Computed values

NbP (F-43m) was studied in PBE, where its enthalpy of formation equals -0.09 eV/atom.

L12 Cu3Au (Pm-3m) was studied in PBEsol, where its elastic constant C44 equals 80.13 GPa, its S-wave velocity of the polycrystalline material equals 2.116 km/s and its Debye characteristic temperature from elastic data equals 302.8 K. Measurements on it find a C44 of 66.3 GPa (fcc, single crystal, ordered) and a Debye temperature of 285 K (calorimetric, ordered).

RuO4 (C2/c) (at 8 GPa) was studied in vdW-DF-C09 (remark: doubtful), where its hole effective mass (harmonic mean over directions) equals 1.326 mₑ.

A sheet of PtSe2 (+2.4% uniaxial strain in its plane, at right angles to a shortest lattice vector, other dimensions held) was studied in GLLB-SC (remark: doubtful), where its CBM effective mass equals 0.31 mₑ.

Ti2PdCu (Pmm2, no. 25) was studied in EAM (force field), where its bulk elastic modulus equals 121 GPa.

Within vdW-DF-C09, HfNF (F-43m, no. 216) is found to have a volume of 11.3 A^3/atom.

Within PBEsol, Ba2TiVO6 (P4/mmm, no. 123) ([001] axis strained uniaxially by +2%) is found to have a volume of 12.3 A^3/atom.

Fe2CoNiB4 (Pm, no. 6) was studied in r2SCAN (remark: doubtful), where its density of electronic states g(E) within roughly 0.2 eV on either side of the Fermi level equals 0.434 states/eV per atom, its spin polarization near E_F equals -2.05 % and its maximum local spin moment equals 1.736 μ_B.

B2 RuAl (Pm-3m) was studied in PBE, where its density of electronic states g(E) within roughly 0.2 eV on either side of the Fermi level equals 0.806 states/eV per atom and its mean magnitude of the group velocity on the Fermi surface equals 5.484 10⁵ m/s.

AgCu4Al5 (C2/m, no. 12) ([010] axis strained uniaxially by +3.6%) was studied in LAK, where its density of electronic states g(E) within roughly 0.2 eV on either side of the Fermi level equals 0.201 states/eV per atom.

BaNiF4 (Cmc21, no. 36) ([100] axis strained uniaxially by +1.5%) was studied in LAK, where its maximum local spin moment equals 1.784 μ_B. When unstrained BaNiF4 (Cmc21) is measured, the ordered moment is 2 μB (for Ni, approximate, moments along b).

MgSiN2 (R3m) was studied in PBE+D3(BJ) (remark: doubtful: it includes the strain energy of another functional's geometry), where its enthalpy of formation equals -0.90 eV/atom.